{"compound": "monoclinic Zn3HgTeS3", "space_group": "Cm", "method": "PBEsol", "Hill shear modulus [GPa]": 25.29, "aggregate Young's modulus Y (VRH) [GPa]": 67.07, "maximum phonon frequency at Γ (simulation cell) [cm-1]": 308.7, "ΔE_mix vs. Cm HgZn3S4 and Cm HgZn3Te4 [meV/atom]": 29.04, "VRH Poisson's ratio": 0.326, "longitudinal sound speed in the polycrystalline material [km/s]": 4.157}
{"compound": "CuMoO4-III", "space_group": "P-1", "system": "-4.5% biaxial strain in the (010) plane", "method": "HLE17", "remark": "not the ground state", "magnetic moment per atom [Bohr magnetons per atom]": 0.17}
{"compound": "monoclinic Zn5HgS4Te2", "space_group": "Cm", "method": "MGGAC", "calculated direct gap E_g,dir [eV]": 1.527}
{"compound": "wolframite-type ScTaO4", "space_group": "P2/c", "method": "PBEsol", "compression modulus [GPa]": 184}